| Compound | Symmetry | System | Method | Remark | Result |
|---|---|---|---|---|---|
| interstitial O atom in the vicinity of the a-HfO₂/a-Al₂O₃ interface | - | 5.1 Å inside a-Al₂O₃ from interface 2, coordinated by 2 O (q = +2) or 3 Al (q = -2) | HSE06 | one site in one model; its depth differs with its charge; this method missed its lab check | a_iso (17O, atom with the most spin, q = +1) -45.7 MHz |
| the aqueous cleavage of the Ge-Si bond of GeH(SiH3)2-SiH3 (a cluster model of SiGe) by F⁻ with NH4⁺ | - | 3 further explicit waters, etchant at 1 mol/L, its parts already together, direct path with no adduct | B3LYP-D4/C-PCM | this method missed its lab check; ωB97M-V's barriers for Ge and SiGe are far above those from measured etch rates | Gibbs free energy increase at 25 °C between the two points that define the ωB97M-V barrier 192.2 kJ/mol |
| polar orthorhombic (Pca21) HfO₂ with S on 1.56% of the anion sites | - | crossing pathway (O through the cation planes, via Pbcm), uniform ferroelectric switching in a Hf₃₂O₆₃S supercell at zero stress | r²SCAN+rVV10 | not checked against measurements | ΔEsw (switching barrier) 147.7 meV per formula unit; ΔE between final and initial polarization states, E_final − E_initial, with dopants kept on their original sites 0.1 meV per formula unit; Ps along c (ΔP/2) 65.3 μC/cm2 |
| zinc-blende GaAs | F4̄3m, no. 216 | Ir_Ga center, charge 0, spin 1, about Cs symmetry, nucleus: As with 4 Ga at 2.45 to 2.46 Å, 6.19 Å from the atom with the most spin, mean of 4 alike | r²SCAN on HSE06 geometries | the ground state is unsure; the isotropic part lacks core polarization; in a test radical the isotropic part was over 25% off the all-electron value | isotropic hyperfine coupling to arsenic-75 35.4 MHz; ⁷⁵As anisotropic hyperfine constant b (A∥ = a + 2b) 3.72 MHz |
| diffusion of the pair of substitutional Al and a vacancy on Si sites along the (110) twin boundary in MnP-type NiSi | - | - | r2SCAN | not checked against measurements | migration energy along [001] 1.76 eV; migration energy along [11̄0] 1.76 eV; lowest activation energy for migration along the boundary minus that in the bulk 0.31 eV; migration barrier in the easiest direction minus the bulk's, plus the segregation energy -0.62 eV |
| (001)-oriented polar orthorhombic Hf₀.₅Zr₀.₅O₂ (space group Pca2_1) between short-circuited tantalum-terminated TaC(111) electrodes | - | 8 cation planes thick, ordered alloy, rock-salt TaC strained to fit the film, abrupt single-domain model, polarization counted from cubic fluorite, polarized from bottom to top, with one O moved from the film's outermost layer into the electrode at the bottom interface, one per 79 Å², neutral cell, planes counted from the interface that the polarization points away from | r²SCAN+rVV10 | not checked against measurements | energy shift of the bands in cation layer 7 upon defect formation (EF set to zero) 0.06 eV; energy shift of the bands in cation layer 8 upon defect formation (EF set to zero) 0.01 eV |
| reaction tmm* → CH2C(CH)CH2* + H* on Al-terminated NiAl(100) | - | tmm: trimethylenemethane | optB88-vdW//rev-vdW-DF2 | not checked against measurements | reaction energy relative to isolated adsorbed species, without coadsorbate interactions -0.20 eV |
| otherwise chlorine-terminated Si(001)-2×1 surface | - | reaction GeH3SiH3(g) → GeH3* + SiH3* (dissociative adsorption) at the two atoms of one dimer (bare Si and bare Si), 2.36 nm² supercell | RPBE//r²SCAN+rVV10 | not checked against measurements | energy change on reactant adsorption (adsorbed minus separated) -0.08 eV; relative energy of the product (non-interacting reactants taken as zero) -1.47 eV |
| monoclinic HfO₂ | - | Mg_Hf-N_O, charge 0, spin 1/2, on the O site with 3 Hf at a mean 2.08 Å, about C1 symmetry, nucleus: O with 1 N at 1.37 Å, 1 Mg at 2.16 Å and 1 Hf at 2.19 Å, 1.37 Å from the atom with the most spin | PBEsol on HSE06 geometries | - | ¹⁷O A_iso -8.17 MHz; electron–nuclear dipolar coupling constant T for ¹⁷O (A∥ = A_iso + 2T) -33.4 MHz; ¹⁷O nuclear quadrupole coupling e²Qq/h -11.5 MHz; spin-up minus spin-down electron count in the atom's Voronoi cell 0.194 electrons |
| Li+Ti co-substituted GaN in the zinc blende structure (cation site fractions: Li 4.17%, Ti 8.33%) | - | relaxed lattice parameters and positions (zero stress), one Ga₄₂Ti₄Li₂N₄₈ SQS, no configurational averaging | r²SCAN+rVV10 | - | effective coordination number around N 3.9; mean bond length around N 1.945 Å |
| a Si dangling bond (backed by three Si) near the interface of HfO2 on Si(001) | - | 0.6 Å into the Si from interface 1, the upper (001) face of Si against HfO2, total charge 0, reaction: Si-H + H2O → Si-OH + H2 | HSE06 | one path at one site in one model; an end point may not be fully relaxed; not checked against measurements | IS energy vs. isolated neutral passivated site + H₂O(g) 0.07 eV; relative energy of the transition structure (zero: neutral passivated defect alone + gaseous H₂O) 1.98 eV; FS energy vs. lone neutral passivated center and H₂O(g) 0.30 eV |
| m-ZrO₂ | - | Ge_Zr-Hf_Zr, charge -1, spin 1/2, about C1 symmetry, nucleus: Zr with 7 O at 2.04 to 2.28 Å, 3.65 Å from the atom with the most spin | DD-PBE0 on HSE06 geometries | this charge is never the stable one | quadrupolar coupling constant of ⁹¹Zr -21.5 MHz; spin-up minus spin-down electron count in the atom's Voronoi cell 0.011 electrons |
| bare α-Al2O3(1-102) | - | ordered monolayer of the phosphonic acid C8H19O3P (R-PO(OH)2 → RPO3H* + H*, R = octyl, H* on a surface anion), 2.74 molecules per nm², 2 per cell | rev-vdW-DF2 | protons moved, so the layer isn't quite the equation's product | no. of gauche bonds in tails 0 per cell; average number of bonds formed with the substrate 2 per molecule; mean bonding distance between oxygen in the molecule and aluminum in the surface 1.83 Å |
| pristine (110) surface of rutile TiO₂ | - | ordered monolayer of the phosphonic acid C12H24F3O3P (R-PO(OH)2 → RPO3H* + H*, R = 12,12,12-trifluorododecyl, H* on a surface anion) | r²SCAN+rVV10 on rev-vdW-DF2 geometries | not checked against measurements; sensitive to the slab's thickness; a small difference, which magnifies errors; at one density or more, not every molecule is bonded to the surface; at one density or more, protons moved, so the layer isn't quite the equation's product | reaction energy ΔEr per molecule inserted into the monolayer (from 3.49 to 3.92 molecules/nm², negative if downhill) -1.0 eV |
| hydroxylated wurtzite ZnO(101̄0) with 3.0 terminal OH, 3.0 bridging OH and 3.0 H₂O per nm² | - | reaction O-H* + SiH2Cl2 → O-SiH2Cl* + HCl (first ligand exchange), 1.34 nm² surface cell | transition-state theory on rev-vdW-DF2//r²SCAN+rVV10 | r2SCAN+rVV10 missed its lab check on barriers; a higher saddle may lie on the way | log10 k (s⁻¹) for barrier crossing from the adsorbed state, 300 °C 7.3; log10 k (s⁻¹) for barrier crossing from the adsorbed state, 400 °C 8.2 |
| W diffusion along the Σ3 (110) twist grain boundary in bcc Mo | - | - | PBEsol | the same calculation in r2SCAN missed its lab check | ΔE_seg (reference: most stable solute site in bulk Mo, negative = segregation favored) 0.01 eV |
| gas-phase ion-pair formation e⁻ + MgCp(SiMe3) → MgCp⁻ + SiMe3⁺ + e⁻ | - | - | r²SCAN-D4//ωB97X-D3(BJ) | not checked against measurements | thermochemical threshold at 0 K 7.78 eV |
| gas-phase reaction GaCl2(O2CH) → GaCl2 + O2CH | - | - | CCSD(T)//PBE0-D3(BJ) | not checked against measurements; a large T1 diagnostic; the program warned about an electronic state | reaction enthalpy for bond cleavage at 298 K 457.2 kJ/mol |
| SiO₂ on polar GaN surfaces | - | O vacancy (charge 0; 1.3 Å into the amorphous SiO2 from the interface at the N face (000-1) of GaN; nearest its centre are Si at 1.3 Å, Si at 1.5 Å and O at 2.2 Å) in a stack | PBEsol on HSE06 geometries | atoms' shifts narrowly missed their lab check; one small model of the interface | defect-induced Si 2p core-level binding-energy shift without final-state effects, for an individual atom 1.3 Å from the defect centre -0.14 eV; defect-induced Si 2p core-level binding-energy shift without final-state effects, for an individual atom 1.5 Å from the defect centre -0.35 eV; defect-induced O 1s core-level binding-energy shift without final-state effects, for an individual atom 2.2 Å from the defect centre 0.14 eV; defect-induced O 1s core-level binding-energy shift without final-state effects, for an individual atom 2.3 Å from the defect centre 0.20 eV; defect-induced O 1s core-level binding-energy shift without final-state effects, for an individual atom 2.4 Å from the defect centre 0.04 eV; defect-induced O 1s core-level binding-energy shift without final-state effects, for an individual atom 2.5 Å from the defect centre 0.18 eV |
| H₂* → 2 H* on CH₂CHCH₂-precovered Ir(211) (1.8 CH₂CHCH₂/nm²) | - | surface cell area 1.09 nm² | RPBE//rev-vdW-DF2 | the saddle is mainly another motion than the bond's breaking | Ea,rev (from separately adsorbed products) 1.55 eV; transition-state energy referenced to the vapour-phase reactant 0.36 eV |
| gaseous Co(CO)2(NO)(py)⁻ | - | doublet, in loosely held pieces, anion of: dicarbonyl(nitrosyl)(pyridine)cobalt | ωB97X-D3(BJ) | - | q_Hirshfeld(Co) -0.11 e; Co Hirshfeld spin population -0.77 |
| zinc-blende AlSb | - | Ptᵢ center | r²SCAN+rVV10 with HSE06 band edges | a lower state may be missing; a further charge may be stable; a charge may not be stable | maximum stable charge state, q_max 0.00 e; q_min (lowest stable charge state) -2 e |
| perovskite BaTiO₃ supercell of 8 formula units with 1 Ba replaced by Bi and another 1 by Na | - | stress-free monoclinic Cm phase, most stable ordering found, pseudocubic frame with a ≤ b ≤ c | PBEsol | not checked against measurements; functionals give different space groups; includes local shifts around the defects | mean polar off-centring of titanium along the a axis 0.012 Å; avg. Ti polar shift ∥ b 0.012 Å; mean polar displacement Δ_Ti along c 0.217 Å |
| Sc-Al compound ScAl | Pm3̄m, no. 221 | Ru diffusion via vacancies, begun from Ru on an Sc site and an Sc vacancy, lowest pair configuration with Ru relocated to an Al site | RPBE on r²SCAN geometries | not checked against measurements; the whole cell distorts, so it may depend on the cell's size; an upper bound; activation energies built on it missed their lab check | barrier to long-range 3D migration 1.28 eV; energy of the highest solute–vacancy exchange transition state above the lowest-energy solute–vacancy pair 1.12 eV |
| amorphous ternary oxide containing indium and gallium in a mole ratio of 2 to 1 | - | O atom (bonded to 1 In and 2 Ga; 2.88 Å from the defect) at an O vacancy (charge +2; the missing O was bonded to 2 In and 1 Ga; nearest metals Ga at 2.0 Å, In at 2.3 Å, In at 2.5 Å, Ga at 2.7 Å and In at 3.0 Å) | LAK on r²SCAN geometries | such values missed their lab check; a learned potential made the glass | electric quadrupole coupling constant C_Q of the O-17 nucleus 4.27 MHz |
| ZrO₂ in the tetragonal P42/nmc structure with Y replacing 12.5% of the cations, charge-balanced by vacancies on 3.12% of the O sites | - | film constrained in plane to the (001) net of the polar phase, biaxially strained by -2%, own lowest-energy orientation, alloy modeled by one Zr₂₈Y₄O₆₂ SQS | r²SCAN+rVV10 | this method missed its lab check; a more distorted form of the stress-free polar phase is lower | ΔE vs. polar Pca21 film -65.3 meV per formula unit |
| the aqueous cleavage of the Si-N bond of Si(SiH3)2(NH2)-NHSiH3 (a cluster model of silicon-rich nitride) by F⁻ | - | 3 further explicit waters, etchant at 1 mol/L, associative path | PBE0-D3(BJ)/SMD//B3LYP-D4 | this method missed its lab check; rough, as its top isn't a saddle; ωB97M-V's Si-N barriers are far below those from measured etch rates | largest free energy barrier at 25 °C measured from the reactants or any preceding minimum 83.2 kJ/mol; common logarithm of the transition-state theory (TST) rate per bond per second in 1 molar etchant at 25 °C -1.8 |
| zinc-blende SiGe | F-43m | Hg on Si's site, an ordered alloy, charge +1, spin 3/2, about Td symmetry, nucleus: Si with 4 Ge at 2.40 Å, 7.87 Å from the atom with the most spin, mean of 12 alike | r²SCAN on HSE06 geometries | the ground state is unsure; probably depends on the cell's size; sensitive to the k-mesh | spin-up minus spin-down electron count in the atom's Voronoi cell 0.018 electrons |
| amorphous Ga-Zn oxide (Ga:Zn = 1:5) | - | Zn atom (bonded to 4 O at 1.94 to 2.04 Å) (the lower in coupling of 2 such), defect-free, quenched sample 6 | HSE06 on r²SCAN geometries | such values missed their lab check; a learned potential made the glass | C_Q(⁶⁷Zn) -14.5 MHz |
| amorphous ternary oxide containing indium and gallium in a mole ratio of 1 to 5 | - | In atom (bonded to 6 O; to 5 O without the defect; 2.98 Å from the defect) at interstitial H (charge -1; as a hydroxyl; nearest metals In at 2.5 Å, Ga at 2.6 Å, Ga at 2.6 Å, In at 3.0 Å and Ga at 3.2 Å) | r2SCAN | such values missed their lab check, which had only other elements; a learned potential made the glass; metals trap two of the electrons, and in HSE06 such forms are almost never as stable as charge +1 | ¹¹⁵In NQCC (C_Q) 136 MHz; quadrupolar asymmetry parameter ηQ 0.49 |
| gas-phase dissociation Sn(dmae)2 → Sn(dmae) + dmae | - | dmae: 2-dimethylaminoethoxo | PBE0-D3(BJ)//ωB97X-D3(BJ) | not checked against measurements | BDE(0 K) 3.74 eV |
| one Hf atom on free-standing monolayer 1H-TaS2 with O in place of one S of the upper face | - | where it lands from above | rev-vdW-DF2 | - | net atomic charge of Hf from Bader analysis 1.66 e; m_Hirshfeld(Hf) 0.00 μB; total spin moment of the cell 0.0 μB; shortest Hf–O distance d_min 1.96 Å; shortest Hf–S distance d_min 2.37 Å; shortest Hf–Ta distance d_min 2.90 Å |